First-principles data

[rev-vdW-DF2//r²SCAN+rVV10] α-cristobalite SiO2(101) with 4.9 Si-H per nm² and adsorbed SiCl4, coverage 0.61 per nm², intact (remark: not checked against measurements): Ead (negative values indicate attraction to the surface) = -0.28 eV
[HSE06-D3//r²SCAN+rVV10] dicobalt hexacarbonyl tert-butylacetylene adsorbed on bare α-Al2O3(0001), coverage 0.73 per nm², intact (remark: not checked against measurements; a bond of the surface opens): Ead (negative values indicate attraction to the surface) = -2.33 eV
[HSE06-D3//r²SCAN+rVV10] hexafluoroacetylacetone (enol) adsorbed on hydroxylated monoclinic HfO2(-111), with 2.3 terminal OH and 2.3 bridging OH per nm², coverage 0.76 per nm², intact (remark: not checked against measurements; at best metastable, as a reacted form is lower in r2SCAN+rVV10; a bond of the surface opens): Ead (negative values indicate attraction to the surface) = -1.69 eV
[r²SCAN+rVV10] CF3 on a Si(100)-(2×1) slab whose dimers each hold one OH and one H, with all OH on the same side of the row, coverage 0.85 per nm², intact (remark: not checked against measurements; at best metastable, as a reacted form is lower in r2SCAN+rVV10; a bond of the surface opens): Ead (negative values indicate attraction to the surface) = -0.93 eV